Computed values

formula  symmetry  system  theory  remark  result
stibnite antimony trisulfide  Pnma  Sb-site In, Wyckoff 4c, CN = 5 (S), d_avg = 2.70 Å, μi = μi(elemental phase)  rev-vdW-DF2 with HSE06 band edges  not checked against measurements  formation energy with the Fermi level at midgap -0.22 eV; most stable charge state with the Fermi level at midgap 0.00 e
solid Al(C13H25N2)(Me)2 (C13H25N2 has SMILES CC(=CC(C)=NC(C)(C)C)[N-]C(C)(C)C)  -  molecular crystal, space group Fdd2, 2 formula units per primitive cell  PBE0-D4//rev-vdW-DF2  the same calculation in rev-vdW-DF2 missed its lab check on differences between like compounds  static sublimation energy without vibrational contributions 96.9 kJ/mol; sublimation enthalpy at 298 K, estimated as the static lattice energy magnitude minus 2RT 92.0 kJ/mol; dispersion component (D4) of the static energy of sublimation 106.6 kJ/mol
amorphous In-Ga mixed oxide with a molar In-to-Ga ratio of 1:5  -  In atom (with a share of the trapped electrons; neighbours O at 2.13, 2.20, 2.29 and 2.32 Å; nearest metal Ga at 2.86 Å; 1.69 Å from the defect) at an O vacancy (charge 0; the missing O was bonded to 1 In and 2 Ga; nearest metals Ga at 1.4 Å, In at 1.7 Å, Ga at 2.6 Å, Ga at 3.5 Å and Ga at 3.5 Å)  r2SCAN  a learned potential made the glass; includes a lasting rearrangement of the glass  change in s-orbital occupation in the atomic sphere relative to the same atom in the defect-free structure 0.11
hydroxylated (001) surface of monoclinic ZrO2 with 7.5 bridging OH groups per nm²  -  surface O atom (bonded to 2 Zr, and to Hf of the adsorbate; level with the adsorbate-free surface's top heavy atom; one of 2 alike) beside reacted Hf(NMe2)4 (turned into C8H26HfN4 (with H2 from the slab, on O)), θ = 0.93 nm⁻²  r²SCAN ΔSCF on r²SCAN+rVV10 geometries  its lab check passed, but had no case like this; other products may be lower  O 1s binding energy (referenced to the vacuum level of the adsorbate-free surface, calibrated to one measured line) 534.54 eV; ΔBE(O 1s) vs. the substrate peak -0.48 eV; initial-state part of BE(O 1s) − BE(substrate O 1s) -0.57 eV; final-state (screening) contribution to the O 1s binding energy shift from the substrate line 0.09 eV
the aqueous cleavage of the Ge-O bond of Ge(SiH3)3-OH (a cluster model of SiGe) by HF2⁻  -  3 further explicit waters, etchant at 1 mol/L, associative path  ωB97M-V/C-PCM//B3LYP-D4  this method missed its lab check  Gibbs energy change ΔG for forming the prereaction complex from the separated reactants at 25 °C 21.7 kJ/mol; ΔG_TS1 vs. isolated reactants (Ge–F bond making plus 2 H transfers, T = 25 °C) 52.9 kJ/mol; free energy of the adduct intermediate relative to the isolated reactants at 25 °C 21.8 kJ/mol; G(product complex) − G(separated reactants) at 25 °C 4.6 kJ/mol
P replacing Si at the coincidence-lattice interface between Ti(0001) and Si-terminated CoSi2(111)  -  1 solute per 0.86 nm², 7:12 surface unit cell match, twist angle 10.9°, Ti strain -2.2% and -2.2%  RPBE  the same calculation in r2SCAN missed its lab check; an idealized interface, with no sites tried inside the Ti; the partner has distorted; the fracture surfaces are metastable; the interface was relaxed in a higher electronic state; the conductor would break within itself first  Rice-Wang change in work of separation per solute atom, solute on the Ti fracture surface (negative if embrittling) -0.39 eV
RhH(PF3)4* → Rh(PF3)4* + H* on Rh(111) precovered with 7.6 O/nm²  -  in-plane cell area 1.57 nm²  rev-vdW-DF2  this method missed its lab check on clean surfaces' barriers; an adsorbed state may be short-lived; it may split as it lands; the layer has a lower arrangement that the search missed; the search may have missed a lower arrangement of the layer  barrier height from the adsorbed reactant to the transition state 0.93 eV
amorphous SiO2 with 1.4 free OH per nm²  -  reaction Si(OiPr)4* + 4 H* (on O) → Si vacancy holding 4 H + Si(OiPr)4(g) at a top Si atom (originally bonded to 4 O), 1.45 nm² cell  RPBE//r²SCAN+rVV10  not checked against measurements; a state may be metastable; another Si also takes a fifth neighbour, which the equation doesn't show; one patch of a glass that a learned potential made; the site is in a strained three-membered ring; the surface is metastable, as it has a lower form  ΔE_des of the etch product -0.44 eV
non-crystalline Ga2O3  -  O atom (bonded to 3 Ga; 2.49 Å from the defect) at an O vacancy with one H 2.3 Å away (charge -1; as H on metal; the missing O was bonded to 3 Ga; the metals nearest to the vacant site are Ga at 1.0 Å, Ga at 1.7 Å, Ga at 3.0 Å, Ga at 3.5 Å and Ga at 3.6 Å)  r2SCAN  not checked against measurements; a learned potential made the glass; metals trap two of the electrons; includes a lasting rearrangement of the glass; without the cell's charged background, about 0.2 eV higher per unit of positive charge; with the core hole its sign may differ  O 1s binding energy shift in the initial-state approximation, relative to the O mean in the pristine film 0.23 eV; initial-state contribution to the O 1s binding energy shift, referenced to the same atom with no defect present -0.37 eV
alpha-alumina  -  Al-site vanadium, lowest-energy configuration for each charge state  HSE06  not checked against measurements  (1+/0) defect level above the top of the valence band 2.69 eV; pressure coefficient of ε(+1/0) − EV 8 meV/GPa; pressure coefficient of the depth of the (+1/0) charge transition level below the conduction band edge 43 meV/GPa
gaseous CH2SiMe3  -  name: trimethylsilylmethyl radical  G0W0@ωB97X-D3(BJ)//ωB97X-D3(BJ)  not checked against measurements  ionisation energy of occupied level 7, counted from the highest, degenerate levels grouped 14.3 eV; ionisation energy of occupied level 8, counted from the highest, degenerate levels grouped 14.7 eV; ionisation energy of occupied level 9, counted from the highest, degenerate levels grouped 15.8 eV; ionisation energy of occupied level 10, counted from the highest, degenerate levels grouped 20.8 eV; ionisation energy of occupied level 11, counted from the highest, degenerate levels grouped 22.0 eV; ionisation energy of occupied level 12, counted from the highest, degenerate levels grouped 23.1 eV
the reaction Ni(iPr-dad)2* → Ni(iPr-dad)* + iPr-dad* on Al/Ni-terminated NiAl(110) precovered with 12.2 Al per nm²  -  1.64 nm² cell, iPr-dad: 1,4-diisopropyl-1,4-diazabutadiene  RPBE//rev-vdW-DF2  the barrier may be too high, as the path starts above the reactants' lowest state; no saddle was found on the path; the reactant is unbound in this method, so this means little  barrier along the proposed path, relative to the adsorbed reactant 1.87 eV
Mo(HCl)(NH2)Cl4* dissociation to Mo(NH2)Cl4* + HCl* on β-Mo2N(001) (Mo/N termination)  -  -  RPBE//rev-vdW-DF2  this method puts whole depositions too far uphill  reaction energy for separately adsorbed reactants and products -1.88 eV
H at the bcc W Σ5 (310)[001] symmetric tilt GB  -  area per solute atom of 0.79 nm²  PBEsol  only its sign in r2SCAN was checked against measurements  ΔW_sep per solute atom (Rice-Wang), solute at the most stable site of either fracture surface, negative for embrittlement -0.56 eV
N2O adsorbed on bare GaAs(110)  -  coverage 0.74 per nm², intact  r²SCAN+rVV10  at best metastable, as a reacted form is lower in r2SCAN+rVV10  substrate deformation energy E_def,sub 0.02 eV; adsorbate deformation energy 0.00 eV; interaction energy between the deformed adsorbate and the deformed surface -0.35 eV; non-local dispersion part of the adsorption energy -0.14 eV; adsorption-induced change in zero-point energy 0.02 eV; highest-frequency harmonic mode of the adsorbate 2370 cm^-1
I adatom defect in free-standing monolayer MoTe2 (2H phase)  -  -  HSE06  such values missed their lab check  (1+/0) defect level above the top of the valence band 0.20 eV; (1+/0) defect level below the bottom of the conduction band 1.37 eV; Fermi-level position of the +1/0 charge-state transition, with the vacuum level as zero -5.02 eV; (0/1-) defect level above the top of the valence band 0.80 eV; (0/1-) defect level below the bottom of the conduction band 0.77 eV; Fermi-level position of the 0/-1 charge-state transition, with the vacuum level as zero -4.42 eV
Ru2Al3  I4/mmm  interstitial C, most stable site, C next to 2 Al and 4 Ru, C taken from diamond  r2SCAN  not checked against measurements  solution energy E_sol excluding zero-point energy 1.76 eV
the reaction Ni(tmeda)Cl2* → NiCl2* + tmeda* on Ni/Si-terminated NiSi(111) precovered with 5.2 Cl per nm²  -  1.54 nm² cell, tmeda: tetramethylethylenediamine  harmonic transition-state theory on rev-vdW-DF2  this method missed its lab check on clean surfaces' barriers; the layer rearranges into a higher form than its reference, and a lower one may exist; the search may have missed a lower arrangement of the layer; the path may rise further; any barrier to entering the layer is left out; only an estimate, as no saddle converged; may be too fast, as any rise to the separated fragments isn't counted  log10 of the probability of reaction per impinging gas molecule at 300 °C, provided the layer does not block it 0.0
dimerized (100) surface of Si0.5Ge0.5 with (2×1) periodicity and one chlorine atom adsorbed on each dimer atom  -  surface Cl atom (bonded to Si, and to Hf of the adsorbate; 0.9 Å below the adsorbate-free surface's top heavy atom) beside intact adsorbed Hf(NMe2)4, θ = 0.82 nm⁻²  HSE06 ΔSCF on r²SCAN+rVV10 geometries  its lab check passed, but had no case like this; one random arrangement of the alloy; at best metastable, as a reacted form is lower  Cl 2p3/2 binding energy (referenced to the vacuum level of the adsorbate-free surface, calibrated to one measured line) 204.34 eV
(111) surface of silicon with every outermost atom terminated by a single hydrogen atom  -  etch step (*Si)GeCl3 + HF(g) + H2O(g) → *SiH + GeCl3F(g) + H2O(g) (HF breaking the last Ge-Si back bond, with H2O as the proton's relay), simulation cell of 1.15 nm²  r²SCAN+rVV10  -  change in zero-point energy from the adsorbed reactant to the transition state -0.11 eV; ΔE_ZPE of the transition state vs. separated reactants 0.04 eV; change in zero-point energy on co-adsorption of the two molecules before they react 0.15 eV; ZPVE term in ΔEr (sep. reactants → sep. products) 0.00 eV
Ni_i in amorphous ZrSiO4  -  for q = 0, averaged over cells with only the lowest-energy site of each counted  HSE06 on r²SCAN geometries  not checked against measurements; a learned potential made the glass  solution energy (atomic Ni reference) -1.88 eV
Ge(100)-(2×1) surface made up of H–Ge–Ge–SH dimers with all SH groups on one side of the row  -  band of the skeletal bend at Hf bonded to three N and S (mixed with the skeletal bend at N bonded to two C and Hf; torsion of CH3 bonded to N; one mode per cell) at the reacting site after the step S-H* + Hf(NMe2)4 → S-Hf(NMe2)3* + HNMe2, in-plane cell area of 1.3 nm²  r²SCAN+rVV10  the product may have lower forms  weight of the assigned motion in the band 35 %
2H-WS2  P63/mmc  interstitial H, net spin 0 μB at charge +1 and 1 μB at charge 0, in a metastable form at charge +1  HISS  one vibration describes it poorly; from an extrapolated curve; such values missed their lab check  SHR in charge state 0, from the geometry of charge state +1 12
V_W in the near-interface region of h-BN on a WSe2 monolayer  -  3.2 Å from interface 2 on the monolayer WSe2 side, 6-fold Se-coordinated site  HISS  one site in one model; shallow levels aren't counted; includes a wider rearrangement of the stack; the carrier is trapped on other atoms nearby  equilibrium charge state at EF = E_VBM of monolayer WSe2 1 e; thermodynamically stable charge state q at EF = Ec of monolayer WSe2 -2 e
amorphous In-Zn mixed oxide with a molar In-to-Zn ratio of 1:2  -  O atom (bonded to 4 In; 2.74 Å from the defect) at interstitial H (charge +1; as a hydroxyl; nearest metals In at 2.5 Å, In at 2.5 Å, In at 2.6 Å, In at 2.7 Å and In at 3.5 Å)  LAK on r²SCAN geometries  such values missed their lab check; a learned potential made the glass; includes a lasting rearrangement of the glass  ¹⁷O quadrupolar coupling constant C_Q -1.71 MHz
m-hafnium oxide  -  complex of O-site C and Hf-site Sn, charge +2, on the O site with 3 Hf at 2.04 to 2.14 Å, atom: C with 3 O at 1.40 to 1.45 Å, 1 Sn at 2.09 Å and 1 Hf at 2.72 Å, part of the defect  r²SCAN ΔSCF  such values missed their lab check  C 1s core-level binding energy shift relative to interstitial C in charge state +4 -3.68 eV; initial-state C 1s binding-energy shift with respect to the C interstitial with charge +4 -3.05 eV; final-state screening term in ΔEB(C 1s) relative to C_i(q = +4) -0.63 eV
GaN(0001), with NH2 on three in four of the top Ga atoms and NH3 on the rest, after replacing 8.6 NH2 per nm² by Br  -  1.05 nm² cell  r²SCAN+rVV10  a rebuilt layer, which a real surface needn't reach; from a provisional projection; the polar slab has an unscreened field  mean ICOHP in the starting surface of the gallium–nitrogen back bonds that remain intact, surface Ga subsequently bonded to 1 added Br -5.76 eV; mean ICOHP of the intact Ga–N back bonds after modification, for surface Ga bonded to 1 added Br -5.63 eV
vacancy-compensated Tm-doped Pca2₁ HfO2, Tm on 6.25% of cation sites and vacancies on 1.56% of O sites  -  σ = 0, Hf30Tm2O63 SQS (one configuration), homogeneous P reversal through Pbcm, O anions traversing the metal planes  r2SCAN  not checked against measurements  ferroelectric switching barrier 178.1 meV per formula unit; energy of the switched state referenced to the as-built state, dopants staying on the same sites 2.9 meV per formula unit; half the switched polarization along c 68.4 μC/cm2
SiH2I2* → SiH2I* + I* on the Ni-terminated (100) surface of δ-Ni2Si (b < a < c setting) with 2.9 PF3/nm² preadsorbed  -  in-plane cell area 1.05 nm²  r²SCAN+rVV10//rev-vdW-DF2  not checked against measurements; the layer rearranges into a higher form than its reference, and a lower one may exist; a pose with a barely broken bond is lower; an adsorbate has partly split; an adsorbed state may be short-lived; it may split as it lands  reaction energy for separately adsorbed reactants and products -0.85 eV
amorphous ZrSiO4  -  one triplet O2 molecule, at one cell's bottleneck, in a ring of 2 Zr, 3 Si and 5 O atoms, centred 1.89 Å from the nearest atom of the undisturbed glass, closest contact O to O 2.21 Å  r²SCAN+rVV10  not checked against measurements; a learned potential made the glass; the search can miss sites where the gas takes an electron or reacts  permeation barrier (highest point on the lowest-barrier path through the glass, relative to the free gas) 2.05 eV; diffusion energy barrier ΔE_diff (top of the easiest pathway through the glass, with the lowest-energy site as zero) 1.91 eV; ΔZPE (permeation barrier) 0.05 eV
exchange reaction Ni(CH2CHCH2)2(g) + SiCl(CH3)3(g) → Ni(CH2CHCH2)Cl(g) + Si(CH2CHCH2)(CH3)3(g)  -  -  transition-state theory with Eckart tunneling on ωB97M-V//ωB97X-D3(BJ)  not checked against measurements  common logarithm of the high-pressure limiting rate coefficient in cm³ molecule⁻¹ s⁻¹ at 100 °C -31.3; common logarithm of the high-pressure limiting rate coefficient in cm³ molecule⁻¹ s⁻¹ at 200 °C -27.9; common logarithm of the high-pressure limiting rate coefficient in cm³ molecule⁻¹ s⁻¹ at 300 °C -25.7; common logarithm of the high-pressure limiting rate coefficient in cm³ molecule⁻¹ s⁻¹ at 400 °C -24.1
GaP (gallium phosphide)  -  Ga-site Mo, net charge -1 e  r2SCAN  such values missed their lab check, which had only other elements; one k-point can split like atoms by about 0.3 eV  initial-state EB(defective) − EB(pristine) for P 2p, averaged over 4 atoms 2.3 Å from the defect center -0.56 eV; initial-state EB(defective) − EB(pristine) for Ga 2p, averaged over 9 atoms 3.8 Å from the defect center -0.38 eV; initial-state EB(defective) − EB(pristine) for Ga 2p, averaged over 2 atoms 3.9 Å from the defect center -0.37 eV